Simulation summary

Within r2SCAN+rVV10, the HBr/wz-ZnO(10-10) adsorption system (4.5 molecules nm⁻², initially bare surface) (1.34 nm^2 surface supercell) is found to have a mean Bader charge (added H bonded to 1 O) of 0.60 e and a mean H-O bond length (added H bonded to 1 O) of 0.977 Å.
Within r2SCAN+rVV10, β-Si3N4(0001) with 6.0 NH2 and 6.0 NH per nm², after adsorbing 2.7 HCl per nm² (1.50 nm² cell) is found to have a mean Bader charge (added H bonded to 1 N) of 0.47 e and a mean H-N bond length (added H bonded to 1 N) of 1.041 Å.
Within r2SCAN+rVV10, the surface obtained by adsorbing 9.9 HF per nm² on bare a-Al2O3 (1.11 nm^2 surface supercell) (remark: a rebuilt layer, which a real surface needn't reach; one patch of a glass that a learned potential made; the slab may be too thin) is found to have a mean Bader charge (added H bonded to 1 O) of 0.64 e and a mean H-O bond length (added H bonded to 1 O) of 0.974 Å.
initially bare bixbyite In2O3(111), after adsorbing 3.4 HBr per nm² (1.78 nm² cell) was studied in r2SCAN+rVV10, where its mean Bader charge (added H bonded to 1 O) equals 0.60 e and its mean H-O bond length (added H bonded to 1 O) equals 0.982 Å.
hydroxylated rutile SnO2(110), with 4.7 terminal OH and 4.7 bridging OH per nm², after adsorbing 0.8 HF per nm² (1.29 nm^2 surface supercell) was studied in r2SCAN+rVV10 (remark: sensitive to the slab's thickness), where its mean Bader charge (added H bonded to 1 O) equals 0.59 e and its mean H-O bond length (added H bonded to 1 O) equals 0.964 Å.
Within r2SCAN+rVV10, α-cristobalite SiO2(101) with 4.9 single silanols per nm², after adsorbing 1.2 HF per nm² (1.63 nm² cell) is found to have a mean Bader charge (added H bonded to 1 O) of 0.62 e and a mean H-O bond length (added H bonded to 1 O) of 0.971 Å.
amorphous HfO2 with an initial OH coverage of 6.7 nm⁻², after substitution of 5.0 OH/nm² by F (1.20 nm^2 surface supercell) was studied in r2SCAN+rVV10 (remark: a rebuilt layer, which a real surface needn't reach; one patch of a glass that a learned potential made), where its mean Bader charge (added F bonded to 2 Hf) equals -0.77 e and its mean F-Hf bond length (added F bonded to 2 Hf) equals 2.141 Å.
Within r2SCAN+rVV10, initially bare cubic TaN(100), after adsorbing 7.8 F per nm² (0.77 nm² cell) (remark: r2SCAN+rVV10's magnetism here may be an artefact; the starting surface has a lower form) is found to have a mean Bader charge (added F bonded to 1 Ta) of -0.64 e and a mean F-Ta bond length (added F bonded to 1 Ta) of 1.872 Å.
Within r2SCAN+rVV10, the surface obtained by adsorbing 6.0 HCl per nm² on bare a-InGaZnO4 (1.16 nm^2 surface supercell) (remark: a rebuilt layer, which a real surface needn't reach; one patch of a glass that a learned potential made) is found to have a mean Bader charge (added H bonded to 1 O) of 0.62 e and a mean H-O bond length (added H bonded to 1 O) of 0.983 Å.
Within r2SCAN+rVV10, AlN(10-10), with one NH2 on each top Al and one H on each top N, after adsorbing 4.3 HF per nm² (0.93 nm^2 surface supercell) is found to have a mean Bader charge (added H bonded to 1 N) of 0.39 e and a mean H-N bond length (added H bonded to 1 N) of 1.020 Å.
Within r2SCAN+rVV10, partially F-substituted Si(100)-(2×1):Cl (one Cl per dimer atom, 0.8 Cl nm⁻² exchanged for F) (1.18 nm^2 surface supercell) is found to have a mean Bader charge (added F bonded to 1 Si) of -0.87 e and a mean F-Si bond length (added F bonded to 1 Si) of 1.602 Å.
a rearranged form of bare β-Ga2O3(010), after replacing 7.3 O per nm² by S (1.37 nm² cell) was studied in r2SCAN+rVV10 (remark: a rebuilt layer, which a real surface needn't reach), where its mean Bader charge (added S bonded to 3 Ga) equals -0.87 e and its mean S-Ga bond length (added S bonded to 3 Ga) equals 2.341 Å.
Within r2SCAN+rVV10, F-adsorbed Al(110) (θ = 6.7 F/nm², initially adsorbate-free surface) (0.90 nm^2 surface supercell) (remark: a rebuilt layer, which a real surface needn't reach) is found to have a mean Bader charge (added F bonded to 2 Al) of -0.95 e and a mean F-Al bond length (added F bonded to 2 Al) of 1.830 Å.
Within r2SCAN+rVV10, anatase TiO2 (001), hydroxylated with 4.7 terminal OH per nm², at a HCl coverage of 6.2 per nm² (1.28 nm^2 surface supercell) is found to have a mean Bader charge (added H bonded to 1 O) of 0.63 e and a mean H-O bond length (added H bonded to 1 O) of 0.988 Å.
bare RuAl(110) following hydrogen adsorption, 12.0 × 10¹⁴ cm⁻² H added (1.00 nm^2 surface supercell) was studied in r2SCAN+rVV10 (remark: r2SCAN+rVV10's magnetism here may be an artefact), where its mean Bader charge (added H bonded to 1 Al and 2 Ru) equals -0.42 e, its mean H-Ru bond length (added H bonded to 1 Al and 2 Ru) equals 1.832 Å and its mean H-Al bond length (added H bonded to 1 Al and 2 Ru) equals 1.949 Å.